Calculated properties

[hybrid DFT (HSE06)] β-silicon nitride, complex formed by O replacing N and an interstitial O atom, charge 0, spin 1/2, on the N site with 3 Si at a mean 1.73 Å, about Cs symmetry, nucleus: Si with 1 O at 1.64 Å and 3 N at 1.71 to 1.73 Å, part of the defect, 1.64 Å from the atom with the most spin (remark: the isotropic part lacks core polarization): ²⁹Si isotropic hyperfine coupling constant = 20.1 MHz, b(²⁹Si) (A∥ = a + 2b) = -0.67 MHz
[DD-PBE0 on HSE06 geometries] silicon-I, complex formed by a substitutional Al atom and a substitutional Pt atom, charge 0, spin 1/2, about C1 symmetry, nucleus: Si with 3 Si at 2.34 to 2.36 Å and 1 Pt at 2.35 Å, with the most spin (remark: the isotropic part lacks core polarization): ²⁹Si isotropic hyperfine coupling constant = -53.5 MHz, b(²⁹Si) (A∥ = a + 2b) = -22.8 MHz
[r2SCAN on HSE06 geometries] 4H-silicon carbide, complex formed by O replacing C and an interstitial O atom, 4H polytype, charge +1, spin 1/2, on the hexagonal site of C, about Cs symmetry, nucleus: Si with 4 C at 1.87 to 1.89 Å, 2.98 Å from the atom with the most spin (remark: this charge is never the stable one; the isotropic part lacks core polarization): ²⁹Si isotropic hyperfine coupling constant = -31.3 MHz, b(²⁹Si) (A∥ = a + 2b) = -3.15 MHz
[PBEsol on HSE06 geometries] alpha-quartz silicon dioxide in P3221, complex formed by P replacing Si and interstitial O, charge 0, spin 1/2, about C2 symmetry, nucleus: Si with 4 O at 1.60 to 1.64 Å, 4.04 Å from the atom with the most spin, mean of 2 alike (remark: the isotropic part lacks core polarization): ²⁹Si isotropic hyperfine coupling constant = 0.28 MHz, b(²⁹Si) (A∥ = a + 2b) = -0.24 MHz
[r2SCAN on HSE06 geometries] Si2N2O in Cmc21, P on Si's site next to interstitial H, charge -1, spin 1/2, about C1 symmetry, nucleus: Si with 1 O at 1.64 Å and 3 N at 1.70 to 1.72 Å, 2.73 Å from the atom with the most spin (remark: this charge is never the stable one; the isotropic part lacks core polarization): ²⁹Si isotropic hyperfine coupling constant = -20.8 MHz, b(²⁹Si) (A∥ = a + 2b) = -1.80 MHz